crystal	space group	case	functional	remark	directionally averaged hole effective mass (harmonic mean) [m₀]
rubidium tetrachloropalladate(II) (Rb2PdCl4)	P4/mmm, no. 123	in the unit cell of K2PdCl4	DFT (PBEsol)	doubtful	2.609